HSE06+D3 gives AgGaP₂Se₅S in P1, #1 an onset energy of strong light absorption (abs. coeff. 10/μm) of 3.145 eV, a reflectance at 589 nm of 24.84 %, an index of refraction at 589 nm of 2.986, an optical extinction coefficient at a wavelength of 589 nm of 0.049, an index of refraction at 193 nm of 2.424 and an optical extinction coefficient at a wavelength of 193 nm of 1.860. hybrid DFT (HSE06) gives AgCu₂AsS₄ in Pmn2₁, #31 an onset energy of strong light absorption (abs. coeff. 10/μm) of 2.384 eV, a reflectance at 589 nm of 24.23 %, an index of refraction at 589 nm of 2.924, an optical extinction coefficient at a wavelength of 589 nm of 0.197, an index of refraction at 193 nm of 2.256 and an optical extinction coefficient at a wavelength of 193 nm of 1.125. DFT (r2SCAN) predicts that I substituting for Cl (I(Cl)) (site 1 of 2) in Cs₂NiBrCl₅ in I4mm, #107 (20% I substitution) has an onset energy of strong light absorption (abs. coeff. 10/μm) of 1.511 eV, an index of refraction at 193 nm of 1.897 and an optical extinction coefficient at a wavelength of 193 nm of 0.047. MN15-L predicts that MgPtO₃ in R3c, #161 has an onset energy of strong light absorption (abs. coeff. 10/μm) of 2.376 eV, a reflectance at 589 nm of 29.91 %, an index of refraction at 589 nm of 3.411, an optical extinction coefficient at a wavelength of 589 nm of 0.096, an index of refraction at 193 nm of 1.207 and an optical extinction coefficient at a wavelength of 193 nm of 1.444.